[r2SCAN on r2SCAN+rVV10 geometries] bare m-HfO2(001) surface, reacted ClF3 (split into ClF (on O) and 2 × F (on Hf)), surface coverage 0.95 nm⁻² (remark: the surface is metastable, as it has a lower form; other products may be lower): shift of the vacuum level by the adsorbate (relative to the adsorbate-free surface) = 0.48 eV